a mean-field microkinetic model on rev-vdW-DF2 (worse than guessing on published processes) run on (EtCp)2Ni/N2H4 thermal ALD process for Ni on a Ni(111) surface, doses: 10 Pa for 2 s then 100 Pa for 10 s, with 5 s purges (remark: this model missed its lab check; the model has no sink for the precursor's carbon, so any that stays limits growth; saturation is unsure, as dense layers rebuild the surface; no growth of Ni, with solid C favoured; that may be false, as this functional puts deposition too far uphill) finished: net Ni growth per cycle (100 °C) = 0.00 atoms/nm², net Ni growth per cycle (200 °C) = 0.00 atoms/nm², net Ni growth per cycle (300 °C) = 0.00 atoms/nm²